Within EAM (force field), the C16 NiZr₂ (101) surface (thickness t = 6.0 Å) is found to have a specific surface energy of 1.90 J/m².

Within DFT-PBE, the (001) surface of chlorargyrite (AgCl) (thickness t = 14.0 Å) is found to have a specific surface energy of 0.13 J/m².

Within MACE-MPA-0 (machine-learned potential), the rock salt PbS (001) surface (thickness t = 11.8 Å) is found to have a specific surface energy of 0.14 J/m².

Within DFT-r2SCAN, the D023 Al₃Zr (100) surface (thickness t = 8.0 Å) (remark: doubtful: it includes the strain energy of another functional's geometry) is found to have a specific surface energy of 1.82 J/m².

Within PET-MAD-S 1.6 (machine-learned potential), the (11-20) surface of PtSeTe (space group P3m1) (5.9 Å film) is found to have a specific surface energy of 0.83 J/m².

Within MEAM (force field), the L12 Ni₃Mn (111) surface (thickness t = 8.1 Å) is found to have a specific surface energy of 1.56 J/m².

Within SevenNet-0 (machine-learned potential), the ordered Ga₀.₄Al₀.₆As (100) surface (space group Imm2) (thickness t = 6.1 Å) is found to have a specific surface energy of 0.58 J/m².

the thortveitite-type Sc₂Si₂O₇ (110) surface (thickness t = 15.2 Å) was studied in PET-OMat-S+D3(BJ) (machine-learned potential), where its specific surface energy equals 1.11 J/m².

Within DFT-PBE, the GaCuSSe (112̄0) surface (space group P3m1) (thickness t = 7.9 Å) is found to have a specific surface energy of 0.13 J/m².

the wurtzite MgS (101̄0) surface (thickness t = 13.9 Å) was studied in LAK, where its specific surface energy equals 0.68 J/m².

Within PET-MAD-S 1.6 (machine-learned potential), the CuPt-ordered In₀.₅Ga₀.₅P (112̄0) surface (thickness t = 4.1 Å) is found to have a specific surface energy of 0.60 J/m².

Within DFT-PBE, the (110) surface of Heusler MnRh2Ge (space group Fm-3m) (8.5 Å film) (remark: doubtful: it includes the strain energy of another functional's geometry) is found to have a specific surface energy of 1.30 J/m².

Within DFT-PBE, the β-Sn (110) surface (thickness t = 12.6 Å) is found to have a specific surface energy of 0.51 J/m². Experiment gives Sn (I41/amd) a mean surface energy of 0.685 J/m² (in Sn vapour, wire stretching).

the Mg₂BaP₂ (112̄0) surface (space group P3̄m1) (thickness t = 8.8 Å) was studied in PBE+D4 (remark: doubtful: it includes the strain energy of another functional's geometry), where its specific surface energy equals 0.88 J/m².

Within rigid-ion Morse (force field), the rutile GeO₂ (100) surface (space group P4₂/mnm) (thickness t = 6.7 Å) is found to have a specific surface energy of 2.10 J/m².

Within EAM (force field), the Ag₂Pd (100) surface (space group C2/m) (thickness t = 4.2 Å) is found to have a specific surface energy of 1.41 J/m².